DFT results

Q: What does DFT-HSE06 give for the (Na_Ca + Na_Ca) complex in CaF2 (space group Fm-3m, cubic) (lowest-energy configuration for each charge state) (remark: the spin is unsure; the supercell may bias an open shell's anisotropy; not checked against measurements)?
A: The minimum dE_f/dε over defect orientations for biaxial tensile strain in the (001) plane, charge state 0 is -109 meV/%, the maximum dE_f/dε over defect orientations for biaxial tensile strain in the (001) plane, charge state 0 is -9 meV/%, the lowest slope of formation energy vs. tensile strain among defect orientations, uniaxial stress along [110], charge 0 is -41 meV/% and the dE_f/dε for uniaxial stress ∥ [110] (ε > 0 in tension, q = 0, max. over orientations) is -2 meV/%.

Task: estimate the DFT-r2SCAN result for Re on Sn's site in rutile SnO2 (space group P42/mnm) (in its lowest form at each charge) (remark: the supercell may bias an open shell's anisotropy; not checked against measurements).
Answer: strain derivative of the formation energy in charge state 0 under tensile biaxial strain in the (001) plane 39 meV/% and formation energy change per unit tensile strain under [100] uniaxial stress, defect charge 0 8 meV/%

Task: estimate the DFT-HSE06 result for the (F_O + N_O) complex in sinoite (Si2N2O) (lowest-energy configuration for each charge state) (remark: the supercell may bias an open shell's anisotropy; not checked against measurements).
Answer: dΔE_f/dε for (001) in-plane biaxial strain (positive in tension), q = +1, ε_F = 0 at the VBM -37 meV/% and dE_f/dε (uniaxial stress ∥ [100], tensile ε > 0, q = +1, E_F = E_VBM) 20 meV/%

Task: estimate the DFT-HSE06 result for the (Al_La + Ge_La) complex in hexagonal La2O3 (lowest-energy configuration for each charge state) (remark: depends on the cell's size; not checked against measurements).
Answer: dΔE_f/dε for (001) in-plane biaxial strain (positive in tension), q = -3, ε_F = 0 at the VBM -137 meV/%, lowest slope of formation energy vs. tensile strain among defect orientations, uniaxial stress along [100], charge -3, Fermi level at the valence band maximum -93 meV/% and maximum strain derivative of the defect formation energy over orientations, uniaxial tension along [100], charge state -3, Fermi level at the VBM 15 meV/%

Q: What does DFT-HSE06 give for Ca on Al's site next to a vacancy of Al in alpha-Al2O3 (space group R-3c) (in its lowest form at each charge) (remark: the supercell may bias an open shell's anisotropy; not checked against measurements)?
A: The dΔE_f/dε for (001) in-plane biaxial strain (positive in tension), q = -3, ε_F = 0 at the VBM is -616 meV/%, the lowest slope of formation energy vs. tensile strain among defect orientations, uniaxial stress along [100], charge -3, Fermi level at the valence band maximum is -267 meV/% and the maximum strain derivative of the defect formation energy over orientations, uniaxial tension along [100], charge state -3, Fermi level at the VBM is -150 meV/%.

Q: What does DD-r2SCAN give for the (Sr_Hf + Sr_Hf) complex in o-HfO2 (space group Pca2_1, orthorhombic) (lowest-energy configuration for each charge state) (remark: the supercell may bias an open shell's anisotropy; not checked against measurements)?
A: The strain derivative of the formation energy in charge state 0 under tensile biaxial strain in the (001) plane is -462 meV/% and the formation energy change per unit tensile strain under [100] uniaxial stress, defect charge 0 is -95 meV/%.

Task: estimate the DD-r2SCAN result for C on O's site next to Ge on Ga's site in beta-Ga2O3 (space group C2/m) (in its lowest form at each charge) (remark: the supercell may bias an open shell's anisotropy; not checked against measurements).
Answer: strain derivative of the formation energy in charge state 0 under tensile biaxial strain in the (001) plane -123 meV/% and formation energy change per unit tensile strain under [100] uniaxial stress, defect charge 0 -22 meV/%

Task: estimate the DFT-r2SCAN result for a Rh_Mg center in rock-salt MgO (lowest-energy configuration for each charge state) (remark: the supercell may bias an open shell's anisotropy; not checked against measurements).
Answer: minimum dE_f/dε over defect orientations for biaxial tensile strain in the (001) plane, charge state 0 -99 meV/%, maximum dE_f/dε over defect orientations for biaxial tensile strain in the (001) plane, charge state 0 25 meV/%, lowest slope of formation energy vs. tensile strain among defect orientations, uniaxial stress along [110], charge 0 -47 meV/% and dE_f/dε for uniaxial stress ∥ [110] (ε > 0 in tension, q = 0, max. over orientations) 12 meV/%

Q: What does DFT-HSE06 give for the (Ca_Y + N_O) complex in bixbyite Y2O3 (lowest-energy configuration for each charge state) (remark: the supercell may bias an open shell's anisotropy; not checked against measurements)?
A: The lower bound over defect orientations of the formation energy change per unit tensile biaxial strain in the (001) plane, charge +2, Fermi level at VBM is -126 meV/%, the biaxial strain coefficient of the defect formation energy ((001) plane, tensile positive), highest value over all orientations, charge state +2, Fermi energy at the valence-band edge is -14 meV/%, the lowest slope of formation energy vs. tensile strain among defect orientations, uniaxial stress along [110], charge +2, Fermi level at the valence band maximum is -52 meV/% and the maximum strain derivative of the defect formation energy over orientations, uniaxial tension along [110], charge state +2, Fermi level at the VBM is 31 meV/%.

Q: What does DFT-HSE06 give for the (Al_Si + C_Si) complex in beta-Si3N4 (space group P6_3/m, hexagonal) (lowest-energy configuration for each charge state) (remark: the pair may not be bound; the supercell may bias an open shell's anisotropy; not checked against measurements)?
A: The dΔE_f/dε for (001) in-plane biaxial strain (positive in tension), q = -2, ε_F = 0 at the VBM is 132 meV/%, the lowest slope of formation energy vs. tensile strain among defect orientations, uniaxial stress along [100], charge -2, Fermi level at the valence band maximum is 2 meV/% and the maximum strain derivative of the defect formation energy over orientations, uniaxial tension along [100], charge state -2, Fermi level at the VBM is 80 meV/%.